DFT results

Task: estimate the DFT (LDA) result for PbHg4S5 (No. 44) ((100)-plane biaxial strain: +2%).
Answer: hole effective mass (harmonic mean over directions) 2.047 m0

Q: What does DFT-PBE give for NaLiTaNbO6 (R3) (+2.4% biaxial strain in the (0001) plane) (remark: doubtful)?
A: The hole effective mass (harmonic mean over directions) is 3.077 m0.